DFT results

glassy InGaZnO₄, O atom (bonded to 2 In and 2 Zn; 3.53 Å from the defect) at an O vacancy (charge 0; the missing O was bonded to 2 In, 1 Ga and 1 Zn; nearest metals Ga at 1.4 Å, In at 2.0 Å, Zn at 2.5 Å, In at 2.7 Å and Zn at 3.2 Å); r2SCAN (remark: not checked against measurements; a learned potential made the glass; with the core hole its sign may differ); initial-state contribution to the O 1s binding energy shift from the average over O atoms in the defect-free film -0.27 eV; initial-state O 1s core-level binding energy shift relative to the same atom in the defect-free structure -0.03 eV